fluorite-type nickel disilicide (110) surface, slab thickness = 13.5 Å; r²SCAN; calculated band gap: 0.00 eV